{"compound": "La6Au2CN", "space_group": "P21/c", "method": "r2SCAN", "volume [Å³/atom]": 26}
{"compound": "YPdAl11", "space_group": "C2/m", "method": "r2SCAN", "volume [Å³/atom]": 17}
{"compound": "CoAl2", "space_group": "Fd-3m", "method": "r2SCAN", "volume [Å³/atom]": 13}
{"compound": "Pu2HCl3", "space_group": "C2/m", "method": "r2SCAN", "volume [Å³/atom]": 24}
{"compound": "TlHgAlCl4", "space_group": "C2/m", "method": "r²SCAN+rVV10", "volume [Å³/atom]": 34}
{"compound": "Sc3Mg3Rh2", "space_group": "P-62m", "method": "r2SCAN", "volume [Å³/atom]": 20}
{"compound": "Fr2CuBrCl6", "space_group": "I4/mmm", "method": "r²SCAN+rVV10", "volume [Å³/atom]": 30}
{"compound": "Sc5SeS4", "space_group": "Immm", "method": "r2SCAN", "volume [Å³/atom]": 18}